the gas-phase protolysis Cu(hfac)(vtms) + HI → Cu(vtms)I + Hhfac, Hhfac: hexafluoroacetylacetone (enol), hfac: hexafluoroacetylacetonate, vtms: vinyltrimethylsilane, SiC5H12
functional: ωB97X-D3(BJ)
Cu–O interatomic distance for the bond that reacts in the first reactant: 1.97 Å
Mayer's bond order for the reacting copper-oxygen bond in the first-listed reactant: 0.84
net charge on the Cu atom in reactant 1 by Hirshfeld partitioning: 0.46 e
H–I interatomic distance for the bond undergoing reaction in the second reactant: 1.61 Å
H–I Mayer bond order in the second reactant (reacting bond): 0.99

CH2CH2OH on Rh(111) with 3.0 preadsorbed CH2CHCH2 per nm², simulation cell of 1.01 nm² in the surface plane
functional: rev-vdW-DF2
remark: this method missed its lab check on clean surfaces
ΔEf (vs. CH4(g), H2O(g), H2(g)): 1.77 eV
ΔΔE_ads vs. clean surface (positive = weaker binding): 0.38 eV

otherwise H-covered InN(0001), reaction H2O(g) + CH3* → OH* + CH4(g) (exchange with a surface group; the molecule's H atom bonds to the surface group's C atom, and the rest of the molecule stays on the surface) at a surface In atom, H on three top atoms in four, a neighbouring In bears H, 1.30 nm² cell
functional: ωB97M-V//r2SCAN+rVV10
remark: not checked against measurements
ΔE_ads before reaction (negative if bound): -1.17 eV
energy of the separated products relative to the separated reactants: -0.89 eV
energy of the adsorbed products relative to the separated reactants, before desorption: -0.90 eV
product desorption energy: 0.01 eV

clean InP(110) surface, C atom (bonded to 3 F and C; one of 2 alike) of intact adsorbed hexafluoroacetylacetone (enol), adsorbate coverage of 0.68 per nm²
functional: r2SCAN ΔSCF on r2SCAN+rVV10 geometries
remark: its lab check passed, but had no case like this; less sure, as electrons probably drifted into a level that the hole pulls down
C 1s core ionization energy (relative to the vacuum level of the surface with no adsorbate, calibrated using one experimental peak): 296.66 eV

elemental silicon, B_Si-Fe_i associate, charge +1, Cs but nearly C3v symmetry, local vibrational mode: the highest of 2
functional: r2SCAN meta-GGA
harmonic vibrational frequency shift on substituting ¹⁰B for the defect's ¹¹B: 25.8 cm-1
²⁸Si→³⁰Si isotope shift of the harmonic frequency for one Si atom 2.10 Å from the defect's B: -1.7 cm-1

sphalerite-type ZnO with Mn occupying 25% of the cation sublattice, fully relaxed Zn36Mn12O48 supercell, one special quasi-random structure
functional: DFT (PBEsol)
remark: the same calculation in HSE06 missed its lab check; an electronic state is unsure; a structure has almost no gap, so the k-mesh may be too coarse
calculated energy band gap (counting any defect levels): 0.00 eV

Sr-substituted wurtzite Zn0.67Mg0.33O (16.7% cation-site substitution), cell relaxed to zero stress, single Zn24Mg16Sr8O48 SQS, lowest-energy polarization inversion path found with no imposed uniformity, 48 f.u.
functional: r2SCAN meta-GGA
remark: not checked against measurements
polarization reversal barrier: 28.8 meV per formula unit

gallium(III) arsenide, Zn_Ga-V_As associate, charge -1, spin 1/2, about Cs symmetry, nucleus: Ga with 4 As at 2.45 to 2.46 Å, 4.14 Å from the atom with the most spin, mean of 2 alike
functional: HSE06 hybrid DFT
remark: this charge is never the stable one
net unpaired spin inside the atomic Voronoi polyhedron: 0.028 electrons
local s-channel spin population (PAW-sphere projection): 0.009 electrons
net p-electron spin within the atom's projector augmented-wave sphere: 0.012 electrons
atomic d spin population ρd (PAW sphere): 0.003 electrons

HfSiO4 (I41/amd), vanadium (V, which isn't a vacancy) on Hf's site, charge -2, spin 3/2, about C2v symmetry, nucleus: O with 1 Si at 1.60 Å, 1 V at 2.12 Å and 1 Hf at 2.16 Å, 2.12 Å from the atom with the most spin, mean of 2 alike
functional: DD-PBE0 on HSE06 geometries
remark: the sign means little, as η is near 1
CQ(¹⁷O): -2.63 MHz

a shorted capacitor of polar (Pca21) Hf0.5Zr0.5O2 (111) between Rh(111) electrodes, 6 cation planes thick, ordered alloy, fcc Rh strained to fit the film, abrupt single-domain model, polarization counted from cubic fluorite, with 1 O added for each outermost cation at its top interface, at the bottom electrode
functional: TASK on r2SCAN+rVV10 geometries
remark: the same calculation in r2SCAN+rVV10 missed its lab check; includes any change in the interface's bonding
change in electron Schottky barrier height on polarization reversal (P away from minus toward the electrode): 0.03 eV

a-InGaZnO4 (cooling rate 3 K/ps), O atom (neighbours Zn at 1.98 Å (which has 4 O), In at 2.08 Å (5 O), In at 2.13 Å (5 O), In at 2.54 Å (4 O); 3.09 Å from the defect) at an O vacancy (charge 0; the missing O was bonded to 3 In; nearest metals In at 1.9 Å, In at 2.0 Å, In at 2.1 Å, Zn at 2.9 Å and Ga at 3.4 Å), broadened by 1 eV, energy scale aligned to the experimental peak of ZnO
functional: LAK with a full core hole on r2SCAN geometries
remark: such values missed their lab check; a learned potential made the glass
rising-edge energy at 0.25 Mb in the O K-edge absorption spectrum: 531.06 eV
intensity-weighted mean energy of the O K-edge absorption (528–548 eV): 538.14 eV
oxygen K-edge absorption peak energy (1st of 4 peaks): 532.3 eV
photon energy of O K-edge absorption peak 2 of 4: 535.0 eV
hν at O K-edge XAS peak 3 of 4: 537.5 eV
energy of the 4th of 4 peaks in the oxygen K-edge X-ray absorption spectrum: 541.5 eV

bare TiN(100) modified by 3:1 F-for-N replacement (2.8/nm²), recoil ejection of F from the surface, F sitting 2.13 Å below the top atom, 4-fold coordinated to substrate Ti, one run after a 7.93 eV kick straight out along the normal, lateral cell area 0.71 nm², 0 K
functional: r2SCAN molecular dynamics
remark: the fragment may still share charge with the slab where its flight was stopped
E_kin,⊥ of the F atom at 54.36 fs: 1.99 eV
E_kin,⊥ of the F atom at 65.52 fs: 1.83 eV

gaseous GaMe2(dmae), name: (2-dimethylaminoethoxo)dimethylgallium
functional: binary-encounter-Bethe (BEB) theory on G0W0 levels//ωB97X-D3(BJ)
remark: not checked against measurements
total ionisation cross section σ_ion for 10 eV electrons: 0.218 Å²
total ionisation cross section σ_ion for 12 eV electrons: 1.08 Å²
total ionisation cross section σ_ion for 15 eV electrons: 3.32 Å²
total ionisation cross section σ_ion for 20 eV electrons: 8.68 Å²
total ionisation cross section σ_ion for 30 eV electrons: 16.6 Å²
total ionisation cross section σ_ion for 50 eV electrons: 23.3 Å²

3C-carborundum (#216), Co_Si center, 3C polytype, charge -2, spin 3/2, about Td symmetry, nucleus: Si with 4 C at 1.82 to 1.90 Å, 3.07 Å from the atom with the most spin, mean of 12 alike
functional: HSE06 hybrid DFT
remark: the isotropic part lacks core polarization
²⁹Si Fermi contact term: -2.22 MHz
axial component b of the ²⁹Si hyperfine tensor (A∥ = a + 2b): -0.34 MHz

SiO2 on polar-face Al0.25Ga0.75N, O atom (bonded to 1 Si at 1.63 Å and 2 Ga at 1.93 to 2.06 Å; 1.8 Å from the defect's centre; 0.6 Å into the amorphous SiO2 from the interface at the metal face (0001) of Al0.25Ga0.75N) at a Ga dangling bond (backed by three N) with added F (charge 0; at the interface at the metal face (0001) of Al0.25Ga0.75N) in a stack
functional: HSE06 ΔSCF
remark: atoms' shifts narrowly missed their lab check; one small model of the interface; the passivant doesn't stay bonded at the defect; the defect has rebonded away from its first site
O 1s core-level shift with respect to the mean binding energy in the interior of a-SiO2 without the defect: -0.74 eV

tetragonal (P42/nmc) ZrO2 with Y on 3.12% of the cation sites and Cl on 1.56% of the anion sites, stress-free, one quasi-random Zr31YO63Cl cell
functional: r2SCAN+rVV10
mean Bader charge on Y atoms: 2.26 e
mean Bader charge on Zr atoms: 2.69 e
mean Bader charge on O atoms: -1.35 e
mean Bader charge on Cl atoms: -0.70 e

hexagonal cobalt metal (#194), uniaxial strain εzz, z ⊥ (11-20), εxx = εyy = εxy = 0
functional: DFT (PBEsol)
remark: past the first instability in PBEsol
frequency of the softest non-translational phonon mode in a small supercell under 12% tensile strain (negative values denote imaginary modes): 2.52 THz
frequency of the softest non-translational phonon mode in a small supercell under 15% tensile strain (negative values denote imaginary modes): 2.07 THz
frequency of the softest non-translational phonon mode in a small supercell under 18% tensile strain (negative values denote imaginary modes): -0.05 THz
frequency of the softest non-translational phonon mode in a small supercell under 27% tensile strain (negative values denote imaginary modes): -1.73 THz
frequency of the softest non-translational phonon mode in a small supercell under 42% tensile strain (negative values denote imaginary modes): -2.04 THz

amorphous In-Ga-Zn-O (In:Ga:Zn = 1:1:4), O atom (bonded to 2 In and 2 Zn; 3.37 Å from the defect) at an O vacancy holding one H (charge +1; as H on metal; the missing O was bonded to 2 In and 2 Zn; nearest metals In at 1.9 Å, Zn at 2.0 Å, Zn at 2.2 Å, In at 3.0 Å and Ga at 3.0 Å)
functional: r2SCAN meta-GGA
remark: not checked against measurements; a learned potential made the glass; without the cell's charged background, about 0.2 eV higher per unit of positive charge; with the core hole its sign may differ
initial-state O 1s core-level shift (CLS) from the mean O binding energy in the defect-free film: -0.12 eV
initial-state ΔBE(O 1s) vs. the same atom without the defect: 0.06 eV

amorphous oxide of In and Ga in the atomic ratio 1:2, Ga atom (bonded to 6 O; 3.81 Å from the defect) at an O vacancy (charge +2; the missing O was bonded to 2 Ga; nearest metals Ga at 1.9 Å, Ga at 2.7 Å, Ga at 2.8 Å, In at 2.8 Å and Ga at 3.1 Å)
functional: r2SCAN meta-GGA
remark: such values missed their lab check; a learned potential made the glass
C_Q(⁷¹Ga): -29.0 MHz
asymmetry parameter η of the electric field gradient tensor: 0.34

fluorine-terminated m-HfO2(001) with a bridging F density of 7.6 nm⁻², Cl atom (bonded to B, and to Hf of the surface) of intact adsorbed BCl3, adsorbate coverage of 0.95 per nm²
functional: HSE06 ΔSCF on r2SCAN+rVV10 geometries
remark: not checked against measurements; one of several forms of this termination; the surface is metastable, as it has a lower form; partly dissociated, with a bond stretched by over 18%
Cl 2p3/2 core-electron binding energy shift (ΔCEBE) relative to Cl bound to B in an isolated BCl3 molecule: -2.46 eV

amorphous Si2N2O with 1.7 × 10¹⁴ NH2/cm², 3.4 × 10¹⁴ OH/cm² and 3.4 × 10¹⁴ NH/cm², etch step (*NH)2(*O)Si(OH) + HF(g) + H2O(g) → (*NH)2SiF(OH) + *OH + H2O(g) (HF breaking the Si-O back bond, with H2O as the proton's relay), reacting Si: initial d(Si-O) = 1.62, 1.66 Å, d(Si-N) = 1.70, 1.73 Å, 1.66 Å bond broken, 1.18 nm² supercell
functional: HSE06-D3(BJ)//r2SCAN+rVV10
remark: r2SCAN+rVV10 missed its lab check on barriers; a lower path may exist; its edge-sharing tetrahedra may be unusually reactive; one patch of a glass that a learned potential made; one site of one small amorphous model; the surface is metastable, as it has a lower form
activation energy Ea with respect to the adsorbed reactant state: 2.48 eV
ΔETS vs. isolated reactants: 0.98 eV
E(TS) − E(adsorbed products): 2.26 eV

amorphous oxide of Ga and Zn in the atomic ratio 5:1, O atom (bonded to 2 Ga; to 3 Ga without the defect; 3.76 Å from the defect) at interstitial H (charge -1; as a hydroxyl; nearest metals Ga at 2.4 Å, Ga at 2.5 Å, Ga at 2.8 Å, Ga at 3.0 Å and Ga at 3.2 Å)
functional: r2SCAN meta-GGA
remark: not checked against measurements; a learned potential made the glass; metals trap two of the electrons; includes a lasting rearrangement of the glass; without the cell's charged background, about 0.2 eV higher per unit of positive charge; with the core hole its sign may differ
initial-state O 1s core-level shift (CLS) from the mean O binding energy in the defect-free film: -0.72 eV
initial-state ΔBE(O 1s) vs. the same atom without the defect: -0.75 eV

hexagonal La2O3 (P-3m1), Ge on La's site next to a vacancy of O, charge 0, spin 1/2, on the O site with 4 La at a mean 2.39 Å, about Cs symmetry, nucleus: La with 6 O at 2.36 to 2.56 Å, 3.97 Å from the atom with the most spin, mean of 2 alike
functional: PBEsol on HSE06 geometries
remark: this charge is never the stable one
net unpaired spin inside the atomic Voronoi polyhedron: 0.039 electrons

o-ZrO2 (Pca2_1) anion-doped with Se on 1.56% of the anion sublattice, mechanically free Zr32O63Se cell, single-domain switching, spacer layers turning polar and polar layers nonpolar
functional: DFT-LDA
remark: not checked against measurements
polarization reversal barrier: 54.2 meV per formula unit
energy of the polarization-reversed state with respect to the starting state, for a fixed dopant arrangement: 27.7 meV per formula unit
c-axis spontaneous polarization, half the polarization change on switching: 54.9 μC cm⁻²